DFT results

Compound & Space group & Method & Formation energy [eV per atom] \\
\hline
O$_3$S$_2$V$_2$Y$_2$ & I4/mmm & r²SCANh & -2.78 \\
S$_4$Sc$_2$Y & Cmcm & r²SCAN+rVV10 & -2.30 \\
HfInPt$_2$ & P6$_3$/mmc & r2SCAN & -0.84 \\
GaNa$_2$Se$_4$Tl & I$\bar{4}$ & r²SCAN+rVV10 & -0.83 \\
tungsten(III) chloride (WCl$_3$) & Pm$\bar{3}$m & r²SCAN+rVV10 & -0.66 \\
Lu$_2$Pd$_2$Y & P3m1 & r2SCAN & -0.70 \\
CrN$_4$SiV & Imma & r2SCAN & -0.92 \\
AuBrI$_2$ & C2/m & r²SCAN+rVV10 & -0.01 \\